First-principles data

formula, space group, case, functional, remark, result
Pt₃B₂ (platinum boride), "R-3c, #167", "(10-10) surface, 3.4 Å thick film", MGGAC, -, D(E) averaged from about 0.2 eV below to about 0.2 eV above EF 0.302 states/eV per atom
Cu₃NbSe₃Te, "R3m, #160", -, HSE06 hybrid DFT, -, calculated widest gap in the density of states around EF 1.944 eV; calculated gap between the highest occupied and lowest unoccupied levels 1.944 eV
PbSnSe₂ (lead tin selenide), "P2/m, #10", "S_Se center (site 4 of 4), 1 out of 16", MS0, doubtful: it includes the strain energy of another functional's geometry, ΔE_sub 0.06 eV
La2FeAlO6, I4/m, "(100) surface, 10.8 Å film", r2SCAN+rVV10, not the ground state; doubtful: it includes the strain energy of another functional's geometry, γ_surf 1.45 J/m2